DFT results

compound, space group, theory, result
AlGe5, Cmmm, r²SCAN, crystal density 4.91 g/cm^3; E_compound − E_competing phases 19 meV atom⁻¹; atomization energy per atom 3.81 eV atom⁻¹; Fermi-level density of states 0.07 per eV per atom
CoMgGe, "P4/nmm, No. 129", r²SCAN, crystal density 5.69 g/cm^3; E_compound − E_competing phases -1 meV atom⁻¹; atomization energy per atom 3.65 eV atom⁻¹; Fermi-level density of states 0.41 per eV per atom
InNb3O6, P4/mmm, r²SCAN, crystal density 5.97 g/cm^3; E_compound − E_competing phases 217 meV atom⁻¹; atomization energy per atom 6.17 eV atom⁻¹; Fermi-level density of states 0.20 per eV per atom
Ga3NiCo2, "P-3m1, No. 164", r²SCAN, crystal density 9.03 g/cm^3; E_compound − E_competing phases 22 meV atom⁻¹; atomization energy per atom 4.02 eV atom⁻¹; Fermi-level density of states 0.31 per eV per atom
C5HB2N2, "R-3m, No. 166", r2SCAN+rVV10, crystal density 2.60 g/cm^3; E_compound − E_competing phases 39 meV atom⁻¹; atomization energy per atom 6.87 eV atom⁻¹
MoSnO3, "P2_1/c, No. 14", r2SCAN+rVV10, crystal density 6.12 g/cm^3; E_compound − E_competing phases 31 meV atom⁻¹; atomization energy per atom 5.45 eV atom⁻¹; Fermi-level density of states 0.11 per eV per atom
VTaGe2, "Cmmm, No. 65", r²SCAN, crystal density 10.25 g/cm^3; E_compound − E_competing phases 91 meV atom⁻¹; atomization energy per atom 5.36 eV atom⁻¹; Fermi-level density of states 0.44 per eV per atom
Bi2VTa5, "I4/mcm, No. 140", r2SCAN+rVV10, crystal density 15.00 g/cm^3; atomization energy per atom 6.17 eV atom⁻¹; Fermi-level density of states 0.696 per eV per atom
Ta3TiC, "Pm, No. 6", GGA-PBEsol, crystal density 13.44 g/cm^3; Fermi-level density of states 0.73 per eV per atom
Pd2NpSb, "P4/mmm, No. 123", r2SCAN+rVV10, crystal density 11.66 g/cm^3; E_compound − E_competing phases 264 meV atom⁻¹; atomization energy per atom 4.67 eV atom⁻¹; Fermi-level density of states 0.57 per eV per atom
OsBiO4, "Cmcm, No. 63", r²SCAN, crystal density 9.73 g/cm^3; E_compound − E_competing phases 11 meV atom⁻¹; atomization energy per atom 4.85 eV atom⁻¹
ZnYbCl5, "C2/m, No. 12", r²SCAN, crystal density 3.51 g/cm^3; atomization energy per atom 3.34 eV atom⁻¹